[WC] ScNiP (001) surface (Pnma), film thickness 10.5 Å (remark: doubtful: it includes the strain energy of another functional's geometry): specific surface energy = 2.3 J/m^2
[r²SCAN] K2CdO2 (010) surface (Pbcn), film thickness 6.1 Å: specific surface energy = 0.7 J/m^2
[rev-vdW-DF2] ScZrGa4 (010) surface (Imm2), film thickness 9.8 Å (remark: doubtful: it includes the strain energy of another functional's geometry): specific surface energy = 1.7 J/m^2
[GGA-PBEsol] AgCu3Al2 (P3m1), (11-20) surface, 5.5 Å film (remark: doubtful: this method may have relaxed the cell to another structure than the given one): specific surface energy = 1.3 J/m^2
[r²SCAN] WPt12 (001) surface (Im-3), film thickness 7.4 Å: specific surface energy = 1.9 J/m^2
[HSE] BaNiO3 (11-20) surface (P63mc), film thickness 5.6 Å (remark: doubtful: it includes the strain energy of another functional's geometry): specific surface energy = 0.9 J/m^2
[GGA-PBEsol] Rb2Cd2OSe2 (010) surface (C2/m), film thickness 10.6 Å: specific surface energy = 0.4 J/m^2
[MS-PBEl] TaWN (P31m), (10-10) surface, 18.0 Å film (remark: doubtful: it includes the strain energy of another functional's geometry): specific surface energy = 2.5 J/m^2